Simulation summary

- Zn-Hf co-doped wurtzite AlN with 16.7% Zn and 16.7% Hf on the cation sites, (0001) film, equibiaxial strain +3%, one SQS realization, cell contents Al32Zn8Hf8N48: r2SCAN (remark: not checked against measurements) open-circuit longitudinal sound velocity along the c axis 7.17 km/s